DFT results

Compound; Functional; Remark; Binding energy of the free neutral atom to the sheet (positive if bound) [eV]
F adatom on freestanding monolayer 2H-MoS2 under 4% biaxial tensile strain; rev-vdW-DF2; "depends on the cell's size; not checked against measurements"; 1.79
Ti adatom on freestanding monolayer 2H-WS2 under 2% biaxial tensile strain; rev-vdW-DF2; not checked against measurements; 3.27
isolated Al adatom on an unsupported GaTe monolayer; HSE06 hybrid DFT; "the same atoms are lower as another defect; not checked against measurements"; 0.89
single As atom adsorbed on a suspended 2H-WSe2 monolayer; HSE06 hybrid DFT; "the same atoms are lower as another defect; not checked against measurements"; 0.03